Calculated properties

Crystal & Symmetry & Method & Density [g/cm³] & Energy above competing phases [meV/atom] & Cohesive energy [eV/atom] \\
\hline
Li₂MgC₃ & P4̄n2 & r2SCAN+rVV10 & 1.91 & 48 & 4.71 \\